According to DFT (r2SCAN), MgZr3 (I4/mmm) (+1.5% biaxial strain in the (001) plane) (remark: doubtful: the average over energy may be far from the value at the Fermi level itself, and can even change the other way) has an average DOS within approximately ±0.2 eV of the Fermi level of 0.796 states/eV per atom.
At the BEEF-vdW level, ordered CaCuP₀.₅As₀.₅ (P-6m2, #187) shows a volume of 19.9 Å^3/atom.
At the DFT (PBEsol) level, Sc₂AlN₃ (Immm, #71) (at 6 GPa) shows a distance from N to its farthest first-shell neighbor of 2.211 angstrom and a ΔV/V of -2.533 %.
According to hybrid DFT (HSE06), TiPtZnIn (F-43m) (on the lattice of TiNiZnIn) (remark: without LO-TO splitting) has a highest optical phonon frequency at Γ of 235 cm^-1.